Calculated properties

Compound & Space group & System & Theory & Remark & ΔHf [eV atom⁻¹] & measured \\
\hline
TaV4N5 (tantalum vanadium nitride) & P-6m2, no. 187 & - & PBE & doubtful: it includes the strain energy of another functional's geometry & -1.33 & - \\
intermetallic TaTi2Al6 & C222, no. 21 & - & r2SCAN & - & -0.12 & - \\
Ti2Al3C4 (titanium aluminum carbide) & P63/mmc, no. 194 & - & LAK & doubtful: it includes the strain energy of another functional's geometry & -0.50 & - \\
SnSrTi2O6 (tin strontium titanium oxide) & P4mm, no. 99 & - & PBE & doubtful: it includes the strain energy of another functional's geometry & -2.64 & - \\
MgCdSeTe & Pmm2, no. 25 & - & MS2 & - & -0.80 & - \\
hexagonal NiS & - & starting from the P-3m1 structure & MACE-MPA-0 (machine-learned potential) & - & -0.27 & formation enthalpy = -92.8 kJ/mol (NiAs type, 298 K) \\
BaCd3Se4 (barium cadmium selenide) & Pm-3m, no. 221 & - & PET-OMat-S (machine-learned potential) & - & -0.70 & - \\
Y2GaSn2Sb (yttrium gallium tin antimonide) & Amm2, no. 38 & - & PET-OMAD-S (machine-learned potential) & - & -0.63 & - \\
Bi3AlO6 & R3 & - & r2SCAN & doubtful: it includes the strain energy of another functional's geometry & -1.61 & - \\
ScH2F & P4/mmm, no. 123 & - & PBE & - & -1.43 & - \\
CaZnSi2O6 clinopyroxene & - & - & PBE & doubtful: it includes the strain energy of another functional's geometry & -2.55 & - \\
intermetallic Zr4PtZn & C2/m, no. 12 & - & SevenNet-0 (machine-learned potential) & - & -0.45 & - \\
In2GaAlO6 (indium gallium aluminum oxide) & Cm, no. 8 & - & optB88-vdW & - & -2.19 & - \\
Nb2WMoO8 & Pmmm & - & PBE & doubtful: it includes the strain energy of another functional's geometry & -2.14 & - \\
Ga2AlP3 & P63mc & - & r2SCAN & doubtful: it includes the strain energy of another functional's geometry & -0.58 & - \\
intermetallic Sr2In2SnPb & P3m1, no. 156 & - & r2SCAN & doubtful: it includes the strain energy of another functional's geometry & -0.56 & - \\